Simulation summary

Calculations on MgZnO$_{2}$ (Pmc2₁) with 6.25% Mo substitution for Mg (1.3×10²¹ cm⁻³) (ordered alloy, periodic array of neutral dopants, at the undoped r2SCAN lattice, site symmetry 1, no spin-orbit coupling) with r2SCAN (remark: not checked against measurements; another form is close in energy, and other methods may prefer it) yield a share of the conduction band edge on Mo of 13 % and a spin splitting of the conduction band edge (minority minus majority) of 0.142 eV.